r2SCAN run on CuFeO3 [R-3], (0001) surface finished: work function φ = 5.65 eV